Simulation summary

HfTiNbSnB5 in P-6m2, no. 187
functional: r2SCAN
formation energy per atom: -0.84 eV per atom

CaReO4 in Cmcm, no. 63
functional: r2SCAN
formation energy per atom: -2.36 eV per atom

Sr5Ti4TaN10 in P4/n, no. 85
functional: r2SCAN
formation energy per atom: -1.55 eV per atom

Mg3HgTe4 in P-43m
functional: r²SCAN+rVV10
formation energy per atom: -0.80 eV per atom

YCCl in C2/m, no. 12
functional: rev-vdW-DF2
formation energy per atom: -1.42 eV per atom

RbBa3Ir6O19 in P2_1, no. 4
functional: r2SCAN
formation energy per atom: -1.43 eV per atom

Mn3O2(TeO3)2 in C2, no. 5
functional: r²SCAN+rVV10
formation energy per atom: -1.63 eV per atom

BaSr2La3Te6 in P-4m2, no. 115
functional: PBEsol
formation energy per atom: -1.64 eV per atom

Se5S in C2, no. 5
functional: r²SCAN+rVV10
formation energy per atom: 0.01 eV per atom

CsIr2Al9 in P6/mmm, no. 191
functional: r2SCAN
formation energy per atom: -0.48 eV per atom

ZnInO(BO3) in Pnma
functional: r²SCAN+rVV10
formation energy per atom: -2.10 eV per atom

KBa11Mn23BP24 in Cm, no. 8
functional: HSEsol
formation energy per atom: -0.96 eV per atom

Co(IO3)2 in P3, no. 143
functional: r²SCAN+U
formation energy per atom: -0.63 eV per atom
experiment: Co(IO3)2 (phase not stated): formation enthalpy -520.2 kJ/mol, or -0.5991 eV/atom (298.15 K)

MgHfN2 in I4_1/amd, no. 141
functional: r2SCAN
formation energy per atom: -1.70 eV per atom

Ti3Si2N6 in R-3m, no spin
functional: r2SCAN
formation energy per atom: -1.54 eV per atom

BaPd(SeO3)2 in C2/c
functional: HSE06
formation energy per atom: -1.33 eV per atom

Ti26IrN27 in Fm-3m, no. 225, no spin
functional: r2SCAN
formation energy per atom: -1.82 eV per atom

Cs2K2Ge4Ta2O15 in C2, no. 5
functional: r2SCAN
formation energy per atom: -2.27 eV per atom

BiFeO4 in P2/c
functional: r²SCAN+U
formation energy per atom: -1.28 eV per atom

Er3Rh2Ge2Si in Cmcm, no. 63
functional: r2SCAN
formation energy per atom: -1.04 eV per atom

Sr2BiInO6 in P2_1/c, no. 14
functional: r2SCAN
formation energy per atom: -2.15 eV per atom

Be4TaN4 in P6_3/mmc, no. 194
functional: r2SCAN
formation energy per atom: -1.08 eV per atom

In2Se5 in C2, no. 5
functional: r²SCAN+rVV10
formation energy per atom: -0.44 eV per atom

KWTe2 in P-1
functional: r²SCAN+rVV10
formation energy per atom: -0.32 eV per atom